formula & space group & system & method & result \\
\hline
TiCo$_{7}$Ga$_{16}$ & I4/mmm & - & r2SCAN meta-GGA & magnetization M 0.1 Bohr magnetons per atom \\
CuMgBeInTe$_{4}$ & Pc & - & HSE06 hybrid DFT & calculated direct band gap 1.91 eV; calculated E$_{g}$^SOC 1.61 eV \\
Mg$_{8}$Ni$_{15}$RhO$_{24}$ & Cmm2 & - & r2SCAN+U & magnetization M 0.0 Bohr magnetons per atom \\
LiCaN (201) & Pnma & - & r2SCAN meta-GGA & surface formation energy 0.9 J/m^2 \\
C11b NbSi2 & I4/mmm & (110) surface, slab: large & r2SCAN meta-GGA & E$_{ad}$ of F using r²SCAN -1.71 eV \\
TaNb$_{4}$S$_{4}$ & I4/m & - & r2SCAN meta-GGA & magnetization M 0.0 Bohr magnetons per atom \\
Nb7Ge2C6 & R-3m & - & r2SCAN meta-GGA & mean atomic volume 13 Å3/atom \\
TiVB$_{2}$C & R-3m & - & DFT-LDA & formation energy from the elements -0.9 eV per atom \\